Computed values

crystal  space group  method  remark  total magnetic moment per atom [μB per atom]
Mn1 O4 Sn1  I4<sub>1</sub>md  r²SCAN  -  0.00
Bi1 Co1 Ge1 O5  Pm  r2SCAN+U+rVV10  -  0.00
Ba1 Rh5 V3  Pnma  r²SCAN  -  0.00
BaWCu2  R-3m  r²SCAN  the magnetic order is undecided  0.09
O5 Ti4 V1  C2/m  r²SCAN  -  0.00
iridium diselenide  P-3m1  r2SCAN+rVV10  -  0.00
Ir2WO6  Pbcn  B3LYP  -  0.00
GaNbMoO7  Cm  r2SCAN+rVV10  -  0.00
Ni3 Pt1 Si4  P2<sub>1</sub>/m  r²SCAN  -  0.00
Ba3 Fe1 N4 Ti1  Pnna  r²SCAN  the magnetic order is undecided  0.44
ruthenium(III) oxide  Pbcn  r²SCAN  -  0.00
O4 Ti2 V1  P1  r2SCAN+U  -  0.24
Ca4 Si2 Sr1  I-4m2  r²SCAN  the magnetic order is undecided  0.04
Sr5VSb4  C2  r²SCAN  the magnetic order is undecided  0.07
CuMgCrTe3  P21/m  r2SCAN+rVV10  the magnetic order is undecided  0.50
S5 Si1 Ti2  R-3m  r2SCAN+rVV10  -  0.00
Rh2 Sb1 Te6  P-31m  r²SCAN  -  0.00
Nb5 Si2  Fmmm  r²SCAN  -  0.00
FeCoB  P4/mbm  revTPSS  -  1.04
Fe7 O12 Ru1  R3  r2SCAN+U  the magnetic order is undecided  0.20
B2 Hf5 Ti2  P2<sub>1</sub>/m  r²SCAN  -  0.00
Mg8 O9 V1  P-31m  r²SCAN  -  0.00
Cl4 Ga1 Te3  P1  r2SCAN+rVV10  -  0.00
Hf2TaC  P21/m  r²SCAN  -  0.00